Within r²SCAN+rVV10, the reaction Si-H* + Ru(tmm)(CO)3 → Si-Ru(CO)3(tmm·H)* (Ru(tmm)(CO)3 = tricarbonyl(trimethylenemethane)ruthenium) at a full inhibitor layer of (dimethylamino)trimethylsilane (bound by SiMe3(NMe2) + H* → SiC3H9* + C2H7N; 3.4 per nm²), less one molecule per cell, on OH/H-terminated Si(100)-(2×1) (one of each per dimer, all OH on the same side of the dimer row) (1.18 nm² cell) (remark: not checked against measurements) is found to have an apparent barrier (transition state vs. separated reactants) of 2.25 eV, an activation energy Ea referenced to the adsorbed state of 3.01 eV, a TS energy on the inhibited surface relative to that on the uninhibited surface, each at its best site of 1.16 eV and a ΔE, separated reactants → adsorbed products of 0.82 eV.
Within optB88-vdW//r²SCAN+rVV10, the reaction [C6H6N]* + NiCp2 → C5H5* + [C6H6N]Ni(C5H5) (NiCp2 = bis(cyclopentadienyl)nickel) at a full inhibitor layer of aniline (bound by aniline → C6H6N* + ½ H2; 4.5 per nm²) on bare TiN(100) (1.78 nm² cell) (remark: not checked against measurements; a structure isn't fully relaxed; from a constrained structure, not a true saddle; its electronic state is in doubt) is found to have an activation energy Ea referenced to the adsorbed state of 4.51 eV.
The reaction C4H9S* → C4H9* + S* at a full inhibitor layer of butanethiol (bound by BuSH → C4H9S* + ½ H2; 7.0 per nm²) on bare Rh(111) surface (0.99 nm² cell) was studied in r²SCAN+rVV10 (remark: this method missed its lab check on layers' densities and losses; a lower path may exist; r2SCAN+rVV10's magnetism here may be an artefact), where its activation energy equals 1.45 eV.
The reaction MoOCl4 → MoOCl4* (with its Mo=O added across a bond of the surface's Si, which opens) on Cl-covered α-cristobalite SiO₂(101) (Cl coverage 4.9 nm⁻²) (1.63 nm² cell) was studied in optB88-vdW//r²SCAN+rVV10 (remark: not checked against measurements), where its ΔE, separated reactants → adsorbed products equals 1.37 eV.
Within transition-state theory on r²SCAN+rVV10, HfCl4 adsorbed on a full inhibitor layer of butyltrihydroxysilane (bound by Si(nBu)(OH)3 → SiC4H11O3* + ½ H2; 5.1 per nm²) on bare Ru(0001) surface (1.57 nm² cell, gas at 10 Pa) (remark: not checked against measurements; with estimated vibrations) is found to have a log10 of the equilibrium fractional coverage by the intact molecule at 250 °C, ignoring reactions of -9.9.
The reaction HfCl4 → HfCl3* + Cl* at a full inhibitor layer of 1-octanethiol (bound by OctSH → C8H17S* + ½ H2; 6.1 per nm²), less one molecule per cell, on bare W(110) surface (1.48 nm² cell, gas at 10 Pa) was studied in transition-state theory on rev-vdW-DF2//r²SCAN+rVV10 (remark: not checked against measurements; from a constrained structure, not a true saddle; the inhibitors move aside, over an unknown barrier; the top may be a constrained point on the way into the layer; with estimated vibrations), where its activation energy of the reaction from the adsorbed state, from the local Arrhenius slope at 250 °C equals 1.24 eV, its log10 of the rate constant from the adsorbed state in s⁻¹ at 250 °C equals 0.1, its log10 of the rate constant of the reverse reaction in s⁻¹ at 250 °C equals 2.3 and its log10(forward TOF / s⁻¹) at 250 °C, without the back reaction equals -11.2.
The reaction [C4H9S]* + MoO2Cl2 → Cl* + [C4H9S]MoO2Cl at a full inhibitor layer of butanethiol (bound by BuSH → C4H9S* + ½ H2; 6.5 per nm²), less one molecule per cell, on clean NiAl (110) facet (0.92 nm² cell, gas at 10 Pa) was studied in transition-state theory on rev-vdW-DF2//r²SCAN+rVV10 (remark: not checked against measurements; from a constrained structure, not a true saddle; the adsorbed precursor is ionized, so this holds only at about one per cell; the products lie above the transition state; the reference layer relaxed to a lower form; the top may be a constrained point on the way into the layer; with estimated vibrations), where its activation energy of the reaction from the adsorbed state, from the local Arrhenius slope at 400 °C equals 0.30 eV and its log10 of the rate constant from the adsorbed state in s⁻¹ at 400 °C equals 9.3.
Within transition-state theory on rev-vdW-DF2//r²SCAN+rVV10, the reaction Mo(CO)3(cht·H)* + H2 → MoH(CO)3* + cht·H2 on amorphous WO3 with 4.1 OH per nm² (a model of tungsten's native oxide), carrying the product of O-H* + Mo(cht)(CO)3 → O-Mo(CO)3(cht·H)* (1.46 nm² cell, gas at 10 Pa) (remark: not checked against measurements; a higher saddle may lie on the way; one patch of a glass that a learned potential made; the precursor's own reaction is doubtful) is found to have an activation energy of the reaction from the adsorbed state, from the local Arrhenius slope at 250 °C of 1.18 eV, a log10 of the rate constant from the adsorbed state in s⁻¹ at 250 °C of -1.5 and a log10 of the reactive sticking coefficient at 250 °C of -13.8.
Within transition-state theory on rev-vdW-DF2//r²SCAN+rVV10, the reaction [C8H17O3P]H* + HfCl4 → [C8H17O3P]HfCl3* + HCl at a full inhibitor layer of octylphosphonic acid (bound by OctPO3H2 + NH2* → PC8H18O3* + NH3; 4.3 per nm²) on non-crystalline Si₃N₄ with 4.3 surface NH₂ and 4.3 surface NH per square nanometer (1.16 nm² cell, gas at 10 Pa) (remark: not checked against measurements; a chelated product may be lower; from a constrained structure, not a true saddle; its edge-sharing tetrahedra may be unusually reactive; one patch of a glass that a learned potential made; the slab has a lower form; the top may be a constrained point on the way into the layer; with estimated vibrations) is found to have a log10 of the net turnover frequency in s⁻¹ at 150 °C, neglecting competing reactions of -19.5, a log10 of the net turnover frequency in s⁻¹ at 250 °C, neglecting competing reactions of -16.0 and a log10 of the net turnover frequency in s⁻¹ at 350 °C, neglecting competing reactions of -13.7.
Within transition-state theory on r²SCAN+rVV10, the reaction SiPh(OMe)3 → SiPh(OMe)2* + OMe* (with one of the surface's OH pulled off it and onto the Si, so that the unit has no bond to the surface; SiPh(OMe)3 = trimethoxy(phenyl)silane) on amorphous Al₂O₃ with 7.2 OH/nm² (2.22 nm² cell, gas at 10 Pa) (remark: this method missed its lab check on sticking probabilities; a higher saddle may lie on the way; a product has no bond to the surface, and might desorb; one patch of a glass that a learned potential made; the product can fall back, so it assumes a further step that takes 1 s; the slab has a lower form; with estimated vibrations) is found to have a log10 of the net turnover frequency in s⁻¹ at 150 °C, neglecting competing reactions of -5.4, a log10 of the net turnover frequency in s⁻¹ at 250 °C, neglecting competing reactions of -6.3, a log10 of the net turnover frequency in s⁻¹ at 350 °C, neglecting competing reactions of -8.0 and a log10 of the net turnover frequency in s⁻¹ at 450 °C, neglecting competing reactions of -9.2.
Within transition-state theory on optB88-vdW//r²SCAN+rVV10, HfCl4 adsorbed on a full inhibitor layer of aniline (bound by aniline + OH* → C6H6N* + H2O; 4.9 per nm²), less one molecule per cell, on wurtzite-phase ZnO(0001) hydroxylated to a coverage of 5.6 bridge-bonded OH per nm² (1.44 nm² cell, gas at 10 Pa) (remark: not checked against measurements; the polar slab has an unscreened field; with estimated vibrations) is found to have a log10 of the equilibrium fractional coverage by the intact molecule at 250 °C, ignoring reactions of -6.5.
Tris(cyclopentadienyl)lanthanum adsorbed on a full inhibitor layer of butanethiol (bound by BuSH + OH* → C4H9S* + H2O; 3.3 per nm²) on amorphous HfO₂ with 6.7 OH/nm² (1.19 nm² cell) was studied in rev-vdW-DF2//r²SCAN+rVV10 (remark: not checked against measurements; includes a rearrangement of the surface; one patch of a glass that a learned potential made), where its energy of molecular adsorption, with negative values meaning bound equals -0.95 eV.
The reaction PH2(tBu) → PH2* + tBu* (opening one of the surface's Si-Ge bonds; PH2(tBu) = (tert-butyl)phosphine) on H-terminated Si₀.₅Ge₀.₅(100)-(2×1) (one H per dimer atom) (1.22 nm² cell, gas at 10 Pa) was studied in transition-state theory on rev-vdW-DF2//r²SCAN+rVV10 (remark: this method missed its lab check on sticking probabilities; a lower path may exist; one random arrangement of the alloy; with estimated vibrations), where its log10 of the rate constant from the adsorbed state in s⁻¹ at 250 °C equals -7.3.
HfCl4 adsorbed on a full inhibitor layer of 1,2-ethanedithiol (bound by ethanedithiol → C2H5S2* + ½ H2; 6.1 per nm²) on bare Cu(111) (1.48 nm² cell) was studied in r²SCAN+rVV10, where its smallest separation between an Cl atom of the molecule and an H atom of an inhibitor equals 2.54 Å, its smallest separation between an Hf atom of the molecule and an S atom of an inhibitor equals 2.83 Å, its h(Hf) of the precursor above the uppermost heavy atom of the unperturbed layer equals 2.5 Å and its Bader net charge of the adsorbate equals -0.07 e.
Within rev-vdW-DF2//r²SCAN+rVV10, the reaction O-H* + Ru(PhEt)(Et-chd) → O-Ru(PhEt)(Et-chd·H)* (Ru(PhEt)(Et-chd) = (1-ethyl-1,4-cyclohexadiene)(ethylbenzene)ruthenium) on amorphous Si₂N₂O (1.7 NH₂/nm², 3.4 OH/nm², 3.4 NH/nm²) (1.18 nm² cell) (remark: r2SCAN+rVV10 missed its lab check on barriers; a lower path may exist; its edge-sharing tetrahedra may be unusually reactive; one patch of a glass that a learned potential made; the slab has a lower form) is found to have an activation energy Ea referenced to the adsorbed state of 1.53 eV and an apparent barrier (transition state vs. separated reactants) of 0.70 eV.
H2 adsorbed on a full inhibitor layer of butylphosphonic acid (bound by BuPO3H2 + OH* → PC4H10O3* + H2O; 3.4 per nm²) on native oxide of molybdenum, modeled as amorphous MoO₃ with 4.1 OH per nm² (1.46 nm² cell) was studied in rev-vdW-DF2//r²SCAN+rVV10 (remark: r2SCAN+rVV10 missed its lab check on layers' densities and losses; one patch of a glass that a learned potential made; the reference surface relaxed to a lower form), where its energy of molecular adsorption, with negative values meaning bound equals -0.08 eV.